Calculated properties

Crystal	System	Method	Remark	Total Bader charge of the atoms that came from the gas (at the transition state) [e]
amorphous SiO2 with 4.1 Si-CH3 per nm²	etch step (*O)3Si(CH3) + HF(g) → (*O)2SiF(CH3) + *OH (HF breaking the Si-O back bond), at the Si that starts bonded to O at 1.61, O at 1.64, O at 1.66 and C at 1.84 Å, whose 1.66 Å bond breaks, 1.45 nm² cell	r2SCAN+rVV10	one patch of a glass that a learned potential made; one site of one small amorphous model; charges from the smooth valence density	-0.11